r2SCAN on r2SCAN+rVV10 geometries run on hydroxylated monoclinic ZrO2(-111), with 4.5 bridging OH per nm², surface Zr atom (bonded to 6 O, and to O of the adsorbate; 1.7 Å below the adsorbate-free surface's top heavy atom) beside reacted acetic acid (split into C2H3O2 (on Zr) and H (on O)), coverage 0.75 per nm² (remark: other products may be lower) finished: ground-state Bader charge of Zr = 2.66 e, q_Bader(Zr) with the core hole (hole charge included) = 2.71 e